Computed values

cleavage of CH2C* into CH2* and C* on Al/Cu-terminated θ-CuAl2(101)
functional: harmonic transition-state theory on rev-vdW-DF2
remark: this method missed its lab check on barriers; the surface itself rearranges
log10 of the forward rate constant in s⁻¹ at 200 °C: -3.6
log10 of the forward rate constant in s⁻¹ at 300 °C: -0.6
log10 of the forward rate constant in s⁻¹ at 400 °C: 1.4
log10 of the reverse rate constant in s⁻¹ at 300 °C, per site at unit coverages: 2.7

layered hexagonal ZnO doped with 16.7 cat% Ca, held flat, stress-free, Zn40Ca8O48 SQS supercell, one configuration
functional: HSE06 on r²SCAN+rVV10 geometries
remark: not checked against measurements
VBM relative to wurtzite, aligned at the anions: 0.06 eV
shift of the conduction band minimum from its wurtzite-phase value, referenced to the anions: 0.02 eV

bare Ni(100), etch step SF6(g) → 2 F (each on 2 Ni) + SF4 (on 2 Ni), where the SF4 is held only through its F, with no bond from its S to the surface (SF6 breaking its S-F bond), 0.96 nm² cell
functional: transition-state theory on r²SCAN+rVV10
remark: not checked against measurements
log10(rate/s⁻¹) per free site, from the gas at 1 Torr and 25 °C: 4.2
log10(rate/s⁻¹) per free site, from the gas at 1 Torr and 250 °C: 4.2
log10(rate/s⁻¹) per free site, from the gas at 1 Torr and 600 °C: 4.5
log10 of the rate constant (s⁻¹) from the adsorbed state at 25 °C: 10.4
log10 of the rate constant (s⁻¹) from the adsorbed state at 250 °C: 11.9

α-SiO2 (cristobalite) (101) with 4.9 surface Si-CH3 moieties per nm², etch step (*O)3Si(CH3) + HF(g) + NH3(g) → (*O)2SiF(CH3) + *OH + NH3(g) (HF breaking the Si-O back bond, with NH3 as the proton's relay), in-plane cell area of 1.63 nm²
functional: RPBE//r²SCAN+rVV10
remark: r2SCAN+rVV10 missed its lab check on barriers; the saddle may be that of another motion
intrinsic activation barrier (referenced to the adsorbed reactants): 1.69 eV
ETS (relative to separated reactants): 1.23 eV
reverse activation energy relative to the adsorbed products: 0.46 eV
overall barrier height (greatest energy of any state above any preceding one, desorption steps included): 1.69 eV

bare 4H-SiC(11-20), surface Si atom (bonded to 3 C, and to O of the adsorbate; 0.1 Å below the adsorbate-free surface's top heavy atom) beside intact adsorbed acetylacetone (enol), coverage 0.93 × 10¹⁴ cm⁻²
functional: r²SCAN+rVV10
remark: at best metastable, as a reacted form is lower
smallest bond length d(Si–C): 1.80 Å
distance from Si to its farthest bonded C neighbor: 1.91 Å
r(Si_surf–O_ads): 1.67 Å

bare Rh(111) surface, band of the antisymmetric C-H stretch of CH3 bonded to In (4 modes per cell) at the reacting site after the step InMe3 → InMe2* + Me*, simulation cell of 1.0 nm²
functional: DFT (PBEsol)
remark: not checked against measurements; the product may have lower forms
out-of-plane IR intensity per cell: 2.8 km/mol

sapphire (Al2O3), Ge_Al–Ca_Al complex, charge +2, spin 1, about C1 symmetry, nucleus: O with 3 Al at 1.86 to 1.94 Å, 1 O at 2.13 Å and 1 Ca at 2.15 Å, 5.82 Å from the atom with the most spin
functional: HSE06 hybrid DFT
p-orbital spin population in the atom's PAW sphere: 0.375 electrons

ScF3(100) at its fivefold site, ligand transfer F* + TiCl4 → Cl* + TiFCl3, which hands Cl to a top Sc atom (originally bonded to 5 F; already with 2 Cl in place of as many F), cell area 1.62 nm²
functional: r²SCAN+rVV10
remark: other bonds change too; the saddle covers only part of the step
zero-point vibrational energy correction to the barrier from the adsorbed state: 0.00 eV
ZPE correction to ETS (referenced to separated reactants): 0.02 eV

shorted MIM capacitor with a wurtzite Zn0.67Mg0.33O(0001) dielectric and Cu(111) electrodes, single-domain film of 8 cation layers, minority cations ordered in zigzag chains, sharp interfaces, fcc Cu electrodes strained to the film lattice
functional: RPBE on r²SCAN+rVV10 geometries
remark: the same calculation in r2SCAN+rVV10 missed its lab check; a band edge is near the Fermi level in r2SCAN+rVV10, so carriers may spill into the film; includes any change in the interface's bonding
ΔΦB for electrons (P away from electrode − P toward electrode): -0.31 eV

bare hexagonal La2O3(0001), N atom (bonded to 2 C and Hf) of intact adsorbed Hf(NMe2)4, coverage 0.83 per nm²
functional: HSE06 ΔSCF on r²SCAN+rVV10 geometries
remark: not checked against measurements; a little less sure, as it converged slowly
N 1s core-level shift with respect to N bound to 2 C and Hf in gas-phase Hf(NMe2)4: -1.18 eV

amorphous Ga-Zn oxide (Ga:Zn = 5:1), Ga atom (bonded to 5 O; 3.91 Å from the defect) at an O vacancy (charge +2; the missing O was bonded to 3 Ga; nearest metals Ga at 1.9 Å, Ga at 2.6 Å, Ga at 2.8 Å, Ga at 3.0 Å and Ga at 3.0 Å)
functional: r2SCAN meta-GGA
remark: not checked against measurements; a learned potential made the glass; includes a lasting rearrangement of the glass; without the cell's charged background, about 0.2 eV higher per unit of positive charge; with the core hole its sign may differ
initial-state Ga 1s core-level binding energy shift relative to the Ga average in the defect-free film: -0.23 eV
change in the atom's initial-state Ga 1s binding energy on introducing the defect: -0.06 eV

CaMgSi2O6 in non-crystalline form, reaction Ca-O + HF → Ca-F + H-O of one molecule with one Ca-O bond, at one 2.29 Å bond picked for a low transition state, with the attacked Ca bonded to 7 O, and the leaving O to 1 Si, 1 Mg and 1 Ca at angles of 93° and 143° to the bond
functional: PBE0-D3(BJ) on r²SCAN+rVV10 geometries
remark: a learned potential made the glass
computed Eg (Γ point, unreacted cell without the molecule): 6.69 eV

surface step Si(CH3)(CHCH2)* → SiCHCH2* + CH3* on aluminum/copper-terminated η2-CuAl(001), cell axes b < c < a
functional: rev-vdW-DF2
Si-C bond length in the transition state (breaking bond): 2.35 Å
TS imaginary mode frequency with a frozen slab (absolute value): 207 1/cm
transition-state net Bader charge of the adsorbate: -2.09 e
ΔE_ZPE‡ for the forward reaction: -0.06 eV

the gas-phase ion-pair formation e⁻ + Hdmamp → dmamp⁺ (rearranged) + H⁻ + e⁻, parent molecule: 1-dimethylamino-2-methyl-2-propanol, dmamp: 1-dimethylamino-2-methyl-2-propoxyl radical
functional: CCSD(T)//ωB97X-D3(BJ)
remark: not checked against measurements
minimum energy thermochemically required for the reaction at 0 K: 8.39 eV

4H-SiC (P63mc) with Tl on 2.78% of the C sites (1.3×10²¹ cm⁻³), periodic array of neutral dopants, site beside 4 Si (hexagonal), at the undoped r2SCAN lattice, site symmetry 3m
functional: r2SCAN meta-GGA
remark: not checked against measurements; another form is close in energy, and other methods may prefer it
avg. NN bond length at the Tl atom: 2.287 Å
d_min(Tl–NN): 2.274 Å
longest first-neighbour distance around the thallium atom: 2.291 Å
displacement of the Tl atom from its ideal lattice site: 0.06 Å
total magnetic moment per dopant: 0.62 μ_B
mean bond distance between the atom to be replaced and its first neighbours in the perfect host crystal: 1.886 Å

tantalum (110) surface, bare before adsorption, with 3.3 × 10¹⁴ O atoms/cm² adsorbed, removal of one surface atom as TaO2(g), cell area 0.92 nm²
functional: rev-vdW-DF2//r²SCAN+rVV10
remark: not checked against measurements; an upper bound
removal energy at the easiest site found, with any ligands taken from the surface: 9.58 eV

a-In–Ga–Zn–O with cation ratio In:Ga:Zn = 2:1:2, O atom (bonded to 2 Ga and 1 Zn; 2.12 Å from the defect) at an O vacancy holding two H (charge +2; as one H on metal and a hydroxyl; the missing O was bonded to 2 In and 1 Zn; nearest metals In at 1.8 Å, Zn at 2.5 Å, Zn at 2.7 Å, In at 2.8 Å and Zn at 3.2 Å)
functional: LAK on r²SCAN geometries
remark: such values missed their lab check; a learned potential made the glass; the structure isn't a minimum in HSE06; includes a lasting rearrangement of the glass
¹⁷O quadrupole coupling C_Q (eQV_zz/h): 4.32 MHz

amorphous In-Zn-O with In:Zn = 1:2, mean spectrum of 8 random O atoms, quenched structure 3, no defects, broadening of 1 eV, energy axis shifted so the ZnO peak matches experiment
functional: r²SCAN with a full core hole
remark: such values missed their lab check; a learned potential made the glass
O K-edge absorption threshold (taken at a cross-section of 0.25 Mb): 531.80 eV
E_centroid (O K-edge XAS, 528–548 eV): 538.59 eV
position of the 1st of 2 absorption peaks at the O K edge: 534.2 eV
energy of the 2nd of 2 peaks in the O K-edge XANES: 537.4 eV

CoSi2 [Fm-3m], fluorite-type structure, in shear on (111) along [11-2], other stresses relaxed
functional: r2SCAN meta-GGA
remark: this method missed its lab check; in r2SCAN an instability sets in before the peak
ideal shear strength τ_max (first peak of true stress vs. strain): 20.5 GPa
τ_ideal/G: 0.329

Langmuir–Hinshelwood step MoO2Cl2* + Al* → MoO2Cl* + AlCl* on the (110) surface of Mo precovered with 14.3 Al per nm², A = 1.12 nm²
functional: harmonic transition-state theory on RPBE//rev-vdW-DF2
remark: it may split as it lands; the barrier may be too low, as DFT didn't follow the whole path; may be too fast, as any rise to the separated fragments isn't counted
log10 of the forward reaction rate per site in s⁻¹ at unit coverages and 200 °C: 5.5
log10 of the forward reaction rate per site in s⁻¹ at unit coverages and 300 °C: 6.8
log10 of the forward reaction rate per site in s⁻¹ at unit coverages and 400 °C: 7.7

bare Co(0001), C atom (bonded to 2 H, C and S) of intact adsorbed BuSH, coverage 1.19 per nm²
functional: PBEsol ΔSCF on r²SCAN+rVV10 geometries
remark: its lab check passed, but had no case like this; at best metastable, as a reacted form is lower
C 1s binding energy (referenced to the Fermi level, calibrated to one measured line): 285.01 eV

amorphous Ir45Ta55 with one Ir atom replaced by V, mean across local environments, one per site
functional: PBEsol on r²SCAN geometries
remark: not checked against measurements; a learned potential made the glass; some hops end in hardly any well; only 2 sites gave a value; sites were chosen for an easy hop of the host's atom
vacancy-mediated migration barrier into an adjacent Ir vacancy: 0.91 eV

SnSSe on ZrSe2 with the Se plane at the interface (Se-Sn-S upward), AbC AbC stacking, registry given bottom first, anions in caps, strained to a shared lattice constant a
functional: DFT-LDA
remark: not checked against measurements; rough, as the gap is nearly or fully closed
computed E_gap: 0.13 eV

fluorinated monoclinic HfO2(001) surface with 7.6 bridging F atoms per nm², Cl atom (bonded to Ti, and to Hf of the surface; one of 2 alike) of intact adsorbed TiCl4, coverage 0.95 × 10¹⁴ cm⁻²
functional: r²SCAN on r²SCAN+rVV10 geometries
remark: one of several forms of this termination; the surface is metastable, as it has a lower form
net Bader charge of the chlorine atom in the ground state: -0.60 e
Bader charge on Cl in the core-hole state, including the charge of the hole: 0.05 e
number of electrons gained by the adsorbate on core-hole formation from Bader analysis, which overestimates the charge transfer: 0.18